{"compound": "zircon-type LuCrO4", "system": "neutral oxygen monovacancy, supercell size: 36 atoms, reference: pure elements", "method": "r²SCAN", "ΔEf [eV]": 3.95}
{"compound": "Sc5Pd4Au", "space_group": "P4/mmm", "system": "neutral Pd vacancy (site 1 of 2), 40-atom cell, from the pure elements", "method": "r²SCAN", "remark": "doubtful", "ΔEf [eV]": 2.21}
{"compound": "trigonal BaOsBiO6", "space_group": "P312, #149", "system": "neutral oxygen monovacancy, supercell size: 27 atoms, reference: pure elements", "method": "HSE", "remark": "doubtful: it includes the strain energy of another functional's geometry", "ΔEf [eV]": 0.09}
{"compound": "orthorhombic VW4Ge2Si8", "space_group": "Fmm2, #42", "system": "neutral tungsten monovacancy (next to 1 Ge and 9 Si), supercell size: 45 atoms, reference: pure elements", "method": "HSE", "remark": "doubtful: it includes the strain energy of another functional's geometry", "ΔEf [eV]": 3.70}
{"compound": "orthorhombic Gd3BiO7", "space_group": "Cmcm, #63", "system": "neutral oxygen monovacancy (site 1 of 4), supercell size: 44 atoms, reference: pure elements", "method": "r²SCAN", "remark": "doubtful: it includes the strain energy of another functional's geometry", "ΔEf [eV]": 2.27}
{"compound": "tetragonal MgIr2In", "space_group": "P4/mmm, #123", "system": "neutral hydrogen at an interstitial site, supercell size: 32 atoms, reference: pure elements", "method": "r²SCAN", "ΔEf [eV]": -0.15}
{"compound": "hexagonal YPt3Ni2", "space_group": "P6/mmm, #191", "system": "neutral nickel monovacancy, supercell size: 36 atoms, reference: pure elements", "method": "HSE", "remark": "doubtful: it includes the strain energy of another functional's geometry", "ΔEf [eV]": 0.70}
{"compound": "rhombohedral ordered In0.5Ga0.5Sb", "space_group": "R3m, #160", "system": "neutral antimony on the gallium site (site 1 of 2), supercell size: 32 atoms, reference: pure elements", "method": "r²SCAN", "ΔEf [eV]": 1.67}
{"compound": "cubic Ir7Ga", "space_group": "Fm-3m, #225", "system": "neutral gallium monovacancy, supercell size: 32 atoms, chemical potential limit: Ga-rich", "method": "optB88-vdW", "remark": "doubtful: it includes the strain energy of another functional's geometry", "ΔEf [eV]": 1.66}
{"compound": "Mo2Ir3B5", "space_group": "Imm2", "system": "neutral B vacancy (site 3 of 3), 50-atom cell, from the pure elements", "method": "GGA-PBEsol", "ΔEf [eV]": 2.51}
{"compound": "monoclinic TiSiNbGe3", "space_group": "C2, #5", "system": "neutral silicon on the niobium site, supercell size: 36 atoms, reference: pure elements", "method": "rev-vdW-DF2", "remark": "doubtful: it includes the strain energy of another functional's geometry", "ΔEf [eV]": 3.84}
{"compound": "Y2Fe3Al", "space_group": "R-3m", "system": "neutral Y vacancy, 24-atom cell, from the pure elements", "method": "GGA-PBEsol", "ΔEf [eV]": 1.70}